DFT results

Hf3Au5 in P4/mmm, (110) surface, 12.4 Å film by DFT-PBEsol => mean density of states in a window of roughly ±0.2 eV centred on EF 0.577 states/eV per atom
WCo₄Al in P3̄m1, trigonal by DFT-PBEsol => elastic stiffness coefficient c13 163.7 GPa, elastic stiffness coefficient c33 439.6 GPa, elastic stiffness coefficient c44 67.37 GPa, highest spin magnetic moment among all atomic sites 0.599 μB, Poisson's ratio from the Hill-averaged bulk and shear moduli 0.326, aggregate compressional wave velocity VP 6.048 km s⁻¹
dilead molybdate in C2/m, monoclinic, substitutional H impurity at the O site (site 3 of 4), 1 in every 20 substituted by DFT-HSE06 (remark: doubtful: two programs disagree under PBEsol) => highest spin magnetic moment among all atomic sites 0.426 μB
ZnV2O4 in R3m, neutral O vacancy (site 2 of 4), 28-atom cell by DFT-r2SCAN => average displacement of first-nearest-neighbor atoms away from the defect site -0.050 angstrom, displacement d_max of the most displaced host atom 0.068 angstrom
Zr₂Pt₂Ga(010) in C2/c, monoclinic, film thickness 8.4 Å by r2SCAN+SOC (remark: doubtful: it includes the strain energy of another functional's geometry) => surface energy γ 1.8 J m⁻²
Ti₄RuPd(110) in P4/mmm, tetragonal, film thickness 4.3 Å by DFT-r2SCAN => average nearest-neighbor distance 2.569 angstrom, slab thickness between the outermost nuclei 2.608 angstrom, minimum distance between any two atoms 2.469 angstrom
LaRhGa(100) in P4/nmm, tetragonal, film thickness 10.7 Å by DFT-HSE06 => mean density of states in a window of roughly ±0.2 eV centred on EF 0.636 states/eV per atom
D022 titanium trialuminide, substitutional Mo impurity at the Al site (site 2 of 2), 1 in every 27 substituted by DFT-r2SCAN => a-axis lattice constant 3.847 angstrom, cell parameter along the c axis 8.482 angstrom, average nearest-neighbor distance at the 12-coordinate dopant site 2.785 angstrom, relative change in volume per atom 0.261 %
CdHgSSe in Pmn21, (100) surface, 4.2 Å film by DFT-r2SCAN => ionization energy 6.0 eV
phi-AgIn₂, substitutional Y impurity at the In site, 1 in every 16 substituted by DFT-r2SCAN => mean density of states in a window of roughly ±0.4 eV centred on EF 0.369 states/eV per atom
Ca₂Ni₃O₈(110) in C2/m, monoclinic, film thickness 10.0 Å by DFT-HSE06 => electron affinity χ 4.5 eV
Hf₄Ta₂NbC₇ in C2/m, monoclinic by rev-vdW-DF2 => mean density of states in a window of roughly ±0.4 eV centred on EF 0.255 states/eV per atom, mixing energy relative to Hf₄Nb₃C₇ and Hf₄Ta₃C₇ in the C2/m structure -0.560 meV per atom